DFT results

| compound | symmetry | system | functional | remark | result |
|---|---|---|---|---|---|
| Ca3CoC4 | C2/m | +0.5% biaxial strain in the (100) plane | PET-OMat-S (machine-learned potential) | doubtful: it relaxed to a cell whose proportions differ from the given one's by over 8% | E(ε) − E(0) 0.257 meV per atom; mean in-plane normal stress in the tension-positive convention 0.465 GPa |
| orthorhombic TiRu₂RhAl₂ | Cmmm | [010] axis strained uniaxially by -1.2% | r2SCAN | - | lattice constant a 4.290 angstrom; unit-cell parameter b 12.45 angstrom; lattice constant c 3.049 angstrom; theoretical density 8.297 g/cm^3; average nearest-neighbour interatomic distance 2.572 angstrom; minimum distance from Ru to its nearest neighbors 2.568 angstrom |